{"compound": "In2S3", "space_group": "Cm", "method": "HSE06+D3(BJ)", "calculated band gap [eV]": 1.81, "lab value": "In2S3 (β, I41/amd): band gap = 2.1 eV (indirect)"}
{"compound": "Al4Co6TiZr", "space_group": "I4/mmm", "method": "PET-OMat-S (machine-learned potential)", "GH [GPa]": 39.87, "E_VRH [GPa]": 109.0, "highest Gamma-point phonon wavenumber of the calculated cell [cm-1]": 357.1, "ΔE_mix vs. P4/mmm TiCo3Al2 and P4/mmm ZrCo3Al2 [meV per atom]": 15.83, "Poisson's ratio (Hill)": 0.367, "longitudinal sound velocity vl (polycrystalline) [km/s]": 5.382}
{"compound": "CoRhTa", "space_group": "P6_3/mmc", "method": "r2SCAN", "lowest optical phonon frequency at Γ (imaginary shown as negative) [cm-1]": 73.59}
{"compound": "Pd3PtW2", "space_group": "Pmm2", "method": "PBEsol", "cell volume per atom [Å3/atom]": 14.7}
{"compound": "Al2BGa2P5", "space_group": "R3m", "system": "ε_biax = +0.5% in the (10-10) plane", "method": "r2SCAN", "cell volume per atom [Å3/atom]": 18.8}
{"compound": "CaCu2SSe3Sn", "space_group": "Cm", "method": "HSE03", "electron band mass [m₀]": 0.20}
{"compound": "HfNb2Mo", "space_group": "P4/mmm", "system": "+4.5% shear strain between [001] and [100]", "method": "r2SCAN", "density of states within about 0.2 eV of the Fermi energy [states/eV per atom]": 1.131, "mean Fermi velocity ⟨vF⟩ [10⁵ m/s]": 4.381, "E(ε) − E(0) [meV per atom]": 2.806, "tangential stress [GPa]": 1.396}
{"compound": "AlV", "space_group": "Pmma", "method": "PBEsol+DMFT", "largest lasting magnetic moment of any d shell in the paramagnetic regime [Bohr magnetons]": 0.358, "max. instantaneous d moment [Bohr magnetons]": 1.901, "quasiparticle mass enhancement 1/Z": 1.422}
{"compound": "NbO10P2Sb", "space_group": "P4mm", "method": "SevenNet-0 (machine-learned potential)", "GH [GPa]": 70.07, "E_VRH [GPa]": 177.5, "highest Gamma-point phonon wavenumber of the calculated cell [cm-1]": 1111, "Poisson's ratio (Hill)": 0.266, "longitudinal sound velocity vl (polycrystalline) [km/s]": 7.200, "polycrystalline transverse sound velocity [km/s]": 4.063}
{"compound": "Al5As4Sb", "space_group": "R3m", "method": "PBEsol", "lowest optical phonon frequency at Γ (imaginary shown as negative) [cm-1]": 42.61}
{"compound": "Cr5MoSi2", "space_group": "P-4m2", "method": "PBEsol", "density of states within about 0.4 eV of the Fermi energy [states/eV per atom]": 0.676, "GH [GPa]": 156.2, "E_VRH [GPa]": 391.4, "highest Gamma-point phonon wavenumber of the calculated cell [cm-1]": 427.7, "ΔE_mix vs. Pm-3n Mo3Si and Pm-3n Cr3Si [meV per atom]": 40.37, "Poisson's ratio (Hill)": 0.253}
{"compound": "AlAs2B2P", "space_group": "Imm2", "method": "LDA", "hole effective mass (harmonic mean over directions) [m₀]": 0.258}
{"compound": "GaPSr", "space_group": "P4/nmm", "method": "vdW-DF-cx", "density of states within about 0.2 eV of the Fermi energy [states/eV per atom]": 0.220}
{"compound": "GeNbY", "space_group": "P4/nmm", "method": "LAK", "remark": "doubtful: it includes the strain energy of another functional's geometry", "formation energy from the elements [eV per atom]": -0.67}
{"compound": "Nb4Ta", "space_group": "I4/mmm", "method": "PBEsol", "remark": "without LO-TO splitting", "highest Γ-point phonon frequency [cm-1]": 214}
{"compound": "Ca2GePd4Sb2Si", "space_group": "Amm2", "method": "BEEF-vdW", "density of states within about 0.2 eV of the Fermi energy [states/eV per atom]": 0.455}
{"compound": "In3BSb4", "space_group": "I-42m", "method": "r2SCAN", "calculated smallest valence-to-conduction band gap at the same k-point [eV]": 0.164}
{"compound": "As4CdHgSr4", "space_group": "Cm", "method": "HSE06", "remark": "without LO-TO splitting", "highest Γ-point phonon frequency [cm-1]": 180}
{"compound": "BaO3Sn", "space_group": "Pnma", "method": "HSE06", "remark": "doubtful: it relaxed to a cell whose proportions differ from the given one's by over 8%", "formation energy from the elements [eV per atom]": -2.13}
{"compound": "Ca2O3Zn", "space_group": "Cmc2_1", "method": "PBEsol", "remark": "doubtful", "hole effective mass (harmonic mean over directions) [m₀]": 2.011}
{"compound": "Al3BN3P", "space_group": "P3m1", "method": "PBEsol", "lowest optical phonon frequency at Γ (imaginary shown as negative) [cm-1]": 135.0}
{"compound": "HgMg5O6", "space_group": "P-3m1", "method": "mTASK", "electron band mass [m₀]": 0.85}
{"compound": "Li4ZnCuAl2", "space_group": "Cmmm", "method": "HSE06", "calculated band gap [eV]": 0.00}
{"compound": "BIr2LaZn2", "space_group": "P4/mmm", "method": "MACE-MPA-0 (machine-learned potential)", "lowest optical phonon frequency at Γ (imaginary shown as negative) [cm-1]": 80.05}
{"compound": "CuLiS", "space_group": "F-43m", "method": "SG4", "formation energy from the elements [eV per atom]": -0.70}
{"compound": "Mg2N2Ni", "space_group": "C2/m", "method": "PBEsol", "lowest optical phonon frequency at Γ (imaginary shown as negative) [cm-1]": 138.4}
{"compound": "CeLiS2", "space_group": "R-3m", "method": "r2SCAN", "cell volume per atom [Å3/atom]": 22.6}
{"compound": "S2Se3TeZr3", "space_group": "P1", "method": "r2SCAN", "remark": "doubtful", "electron band mass [m₀]": 0.53}
{"compound": "Mg3HfZr5N3", "space_group": "Cm", "method": "HSE06", "calculated band gap [eV]": 0.00}
{"compound": "OTi3", "space_group": "R-3c", "method": "LDA", "formation energy from the elements [eV per atom]": -1.65}
{"compound": "AgGa3As2Te2", "space_group": "P-4m2", "system": "on the lattice of AgAl3As2Te2", "method": "PET-OMAD-S (machine-learned potential)", "remark": "without LO-TO splitting", "highest Γ-point phonon frequency [cm-1]": 248}
{"compound": "AlCV2 MAX phase", "space_group": "P6_3/mmc", "method": "r2SCAN", "length of lattice vector a [angstrom]": 2.885, "lattice constant c [angstrom]": 13.12, "theoretical density [g cm⁻³]": 4.948, "average distance from each atom to its closest neighbor [angstrom]": 2.188, "min. V–1NN distance [angstrom]": 2.010, "maximum distance from V to its first-shell neighbors [angstrom]": 2.010, "lab value": "a = 2.916, c = 13.13 Å, density = 4.81 g/cm³ (polycrystal)"}